Calculated properties

At the r²SCAN+D3(BJ)-ATM level, a neutral N vacancy (next to 2 Al and 4 Sc) in ScAlN2 in C2/m (24-atom cell) shows a calculated largest spacing between adjacent energy levels near the Fermi level of 0.610 eV and a calculated gap between the highest occupied and lowest unoccupied levels of 0.000 eV.
At the MACE-MPA-0 (machine-learned potential) level, SnGeSb2Te5 in Cm shows a formation energy from the elements of -0.1 eV atom⁻¹.
At the GLLB-SC level, the (010) surface of GeSi7 in Cmm2 (14.2 Å film, hydrogen-capped) shows a calculated energy gap of 0.9 eV.
According to SevenNet-l3i5 (machine-learned potential), Au substituting for Pt in Ir7Pt in P-1 (1 in 4) has an energy of substitution of 0.9 eV.
According to PET-OMAD-S (machine-learned potential), L10 PdPt in P4/mmm has a B0 of 238 GPa.
According to DFT (r2SCAN), a (11-20)-oriented Sn2GeSeTe2 surface in P3m1 (4.3 Å film) has an E_vac − E_VBM of 4.9 eV.
At the DFT (PBEsol) level, Ta5NbN6 in P-62m shows a density of states N(E) averaged over approximately EF ± 0.4 eV of 0.114 states/eV per atom, a Hill-averaged shear modulus GH of 193.7 GPa, a Hill Young's modulus EH of 485.6 GPa, a C11 of 554.7 GPa, a C12 of 226.4 GPa and a C13 of 173.5 GPa.
According to DFT (PBEsol), Cd3HgTe2S2 in Cm has a formation energy from the elements of -0.4 eV atom⁻¹.